{"compound": "non-crystalline In–Ga–Zn oxide with [In]:[Ga]:[Zn] = 1:3:2", "system": "O atom (bonded to 1 Ga and 3 Zn; to 1 Ga and 2 Zn without the defect; 3.01 Å from the defect) at an O vacancy (charge +2; the missing O was bonded to 2 Ga and 1 Zn; nearest metals Ga at 1.9 Å, Zn at 2.1 Å, Ga at 2.6 Å, Ga at 3.2 Å and Zn at 3.3 Å)", "method": "HSE06 on r²SCAN geometries", "remark": "such values missed their lab check; a learned potential made the glass", "¹⁷O quadrupolar coupling constant C_Q [MHz]": 3.97}